First-principles data

Task: estimate the r2SCAN meta-GGA result for rhodium germanide (Pnma).
Answer: shear modulus 63.8 GPa, Young's modulus 170 GPa, Poisson ratio 0.33, density 9.65 g/cm³, hydrostatic bulk modulus 157 GPa and universal anisotropy index 2.2
When it is measured, the density is 9.7 g/cm³ (orthorhombic).

Q: What does r2SCAN meta-GGA give for SrIrPdGa2 (P4/nmm)?
A: The shear modulus is 21.2 GPa, the Young's modulus is 59.7 GPa, the Poisson ratio is 0.41, the density is 9.00 g/cm³, the hydrostatic bulk modulus is 106 GPa and the universal anisotropy index is 2.2.

Q: What does r2SCAN+rVV10 give for Pu(SO4)(TeO3) (P21/c)?
A: The shear modulus is 38.2 GPa, the Young's modulus is 94.8 GPa, the Poisson ratio is 0.24, the density is 6.59 g/cm³, the hydrostatic bulk modulus is 56.3 GPa and the universal anisotropy index is 0.66.

Task: estimate the r2SCAN+rVV10 result for La3As2Se (P-3m1).
Answer: shear modulus 42.6 GPa, Young's modulus 107 GPa, Poisson ratio 0.25, density 6.16 g/cm³, hydrostatic bulk modulus 72.7 GPa and universal anisotropy index 1.2

Q: What does r2SCAN meta-GGA give for La2Rh2Zn15 (R-3m)?
A: The shear modulus is 44.7 GPa, the Young's modulus is 116 GPa, the Poisson ratio is 0.29, the density is 7.92 g/cm³, the hydrostatic bulk modulus is 93.3 GPa and the universal anisotropy index is 0.17.

Task: estimate the r2SCAN+U result for LiCrW2O8 (C2/c).
Answer: shear modulus 70.7 GPa, Young's modulus 180 GPa, Poisson ratio 0.27, density 7.18 g/cm³, hydrostatic bulk modulus 129 GPa and universal anisotropy index 0.45

Q: What does r2SCAN meta-GGA give for Hf4CP2N (P-3m1)?
A: The shear modulus is 137 GPa, the Young's modulus is 333 GPa, the Poisson ratio is 0.22, the density is 11.2 g/cm³, the hydrostatic bulk modulus is 195 GPa and the universal anisotropy index is 0.19.

Q: What does r2SCAN meta-GGA give for MnRh2S4 (Fd-3m)?
A: The shear modulus is 41.7 GPa, the Young's modulus is 110 GPa, the Poisson ratio is 0.32, the density is 5.15 g/cm³, the hydrostatic bulk modulus is 104 GPa and the universal anisotropy index is 0.06.